{"formula": "(101)-oriented alpha-cristobalite SiO2 with 4.9 Q3 Si-OH surface sites per nm²", "case": "band of the rock of CH3 bonded to C (mixed with the rock of CH2 bonded to C and N; N-C stretch of CH2 bonded to C and N; the highest in wavenumber of 7 such; one mode per cell) at the reacting site after the step O-H* + Hf(NEt2)4 → O-Hf(NEt2)3* + HNEt2, 1.6 nm² cell", "xc": "r2SCAN+rVV10", "remark": "such values missed their lab check in r2SCAN+rVV10; the product may have lower forms", "band position (harmonic approximation) [cm-1]": 1210}